Computed values

r2SCAN+rVV10 predicts that the reaction Si-O + H2O → Si-OH + H-O of one molecule with one Si-O bond in non-crystalline TiSi₂O₆ (at one 1.61 Å bond of the attacked SiO4 unit, selected for low transition-state energy, the leaving O bound to 1 Si and 2 Ti at 111° and 138° from the bond) (remark: not checked against measurements; a learned potential made the glass; other bonds change too; the search is unsure in glasses with a metal; counted from a lower form of the glass) has a reactant complex energy with respect to the isolated molecule and the empty glass of -1.14 eV.
r2SCAN+rVV10 predicts that the reaction Ge-O + HCl → Ge-Cl + H-O of one molecule with one Ge-O bond in amorphous GeO2 (at one 1.74 Å bond picked as typical, with the attacked Ge bonded to 4 O, and the leaving O to 2 Ge at an angle of 127° to the bond) (remark: not checked against measurements; a learned potential made the glass) has a reactant complex energy with respect to the isolated molecule and the empty glass of -0.41 eV.
r2SCAN on r2SCAN+rVV10 geometries gives the reaction Si-Si + HCl → Si-Cl + H-Si of one molecule with one Si-Si bond in a-Si:H supercell of composition H₁₂Si₁₀₈ (hydrogen atomic fraction 10%) (one 2.29 Å Si–Si′ bond selected for low TS energy, attacked Si with 4 Si nearest neighbors, leaving Si′ with 4, ∠Si–Si′–Si = 62°, 111°, 138° from this bond) (remark: not checked against measurements; a learned potential made the glass; some cells of the glass have a lower form) a reactant complex energy with respect to the isolated molecule and the empty glass of 0.11 eV.
rev-vdW-DF2 on r2SCAN+rVV10 geometries gives the reaction Si-N + H2S → Si-SH + H-N of one molecule with one Si-N bond in H-containing amorphous SiOCN (11 at.% H, simulated as Si₄₀O₄₀N₁₈C₁₀H₁₄) (at one 1.75 Å Si–N bond selected for a low-energy product, attacked Si coordinated by 2 O and 2 N, leaving N by 3 Si at 125° and 126° to that bond) (remark: not checked against measurements; the glass is a bond-switching model) a reactant complex energy with respect to the isolated molecule and the empty glass of -0.56 eV.